DFT results

* YPt2In (space group P63/mmc), (10-16) surface: DFT-r2SCAN specific surface energy 1.3 J m-2
* Fe6SiTc (space group Cmmm, #65), (112) facet: DFT-r2SCAN specific surface energy 2.5 J m-2
* SbS2 (space group C2/m), (001) surface: r²SCAN+rVV10 specific surface energy 0.2 J m-2
* HfTiO4 (space group P21212), (012) surface: DFT-r2SCAN specific surface energy 1.2 J m-2
* C5Ca4Co3 (space group P-1, #2), (001) facet: DFT-r2SCAN specific surface energy 1.0 J m-2
* Ta3Zn3N (space group Fd-3m), (100) surface: DFT-r2SCAN specific surface energy 2.5 J m-2
* scheelite-type CaMoO4, (112) facet: r²SCAN+rVV10 specific surface energy 0.8 J m-2
* AuGaSr (space group Imm2, #44), (121) facet: DFT-r2SCAN specific surface energy 0.8 J m-2
* La2Rh2Sn (space group C2/c, #15), (101) facet: DFT-r2SCAN specific surface energy 0.9 J m-2
* In2Rh2Th (space group Cmc21, #36), (130) facet: r²SCAN+rVV10 specific surface energy 1.3 J m-2
* HfN5Y4 (space group I4/m, #87), (001) facet: DFT-r2SCAN specific surface energy 1.2 J m-2
* ordered Hf0.75Zr0.25 (space group P63/mmc, #194), (21-30) facet: DFT-r2SCAN specific surface energy 2.0 J m-2
* ZrGe (space group Cmcm), (101) surface: DFT-r2SCAN specific surface energy 1.2 J m-2
* NiP2Y2 (space group P63/mmc, #194), (10-14) facet, nonmagnetic calculation: DFT-r2SCAN specific surface energy 1.3 J m-2
* PbSb2O6-type MnO6Sb2, (0001) facet: DFT-r2SCAN specific surface energy 0.7 J m-2
* N8Si6Sr (space group Imm2, #44), (011) facet: DFT-r2SCAN specific surface energy 2.4 J m-2
* B3TiV (space group Cmcm, #63), (111) facet: DFT-r2SCAN specific surface energy 3.4 J m-2
* Al2O7Ra4 (space group P21/c, #14), (001) facet: DFT-r2SCAN (remark: may be polar) specific surface energy 0.8 J m-2
* Zn2Sn2As3P (space group C2), (101) surface: r²SCAN+rVV10 specific surface energy 0.9 J m-2
* Ga (space group C2/c, #15), (021) facet: DFT-r2SCAN specific surface energy 0.5 J m-2; vs experimental value: Ga (Cmce): mean surface energy = 0.767 J/m² (283 to 293 K)
* Mg3MnNi8 (space group R3m), (11-20) surface: DFT-r2SCAN specific surface energy 1.9 J m-2
* Ta2Co6B (space group Fm-3m), (111) surface: DFT-r2SCAN specific surface energy 2.6 J m-2
* BaBi2O6 (space group P-31m, #162), (2-1-12) facet: DFT-r2SCAN specific surface energy 0.8 J m-2
* Ga3RuZr2 (space group Pm, #6), (010) facet: DFT-r2SCAN specific surface energy 1.5 J m-2
* Hf2Cr2C3 (space group C2/m), (001) surface: DFT-r2SCAN specific surface energy 1.9 J m-2
* Au2S2Te (space group C2/m, #12), (110) facet: r²SCAN+rVV10 specific surface energy 0.1 J m-2
* Ga2La3Zn (space group P-3m1, #164), (0001) facet: DFT-r2SCAN specific surface energy 0.9 J m-2
* CGa3N3Si (space group Pm, #6), (011) facet: DFT-r2SCAN (remark: may be polar) specific surface energy 2.1 J m-2
* Rh2Sb2Sr (space group P4/nmm, #129), (100) facet: r²SCAN+rVV10 specific surface energy 0.9 J m-2
* HfIr4Mg3 (space group P4/mmm, #123), (111) facet: DFT-r2SCAN specific surface energy 2.3 J m-2
* CSbSc2 (space group P63/mmc, #194), (10-11) facet: DFT-r2SCAN specific surface energy 1.2 J m-2
* CuPtS3Sb (space group P212121, #19), (001) facet: DFT-r2SCAN specific surface energy 0.3 J m-2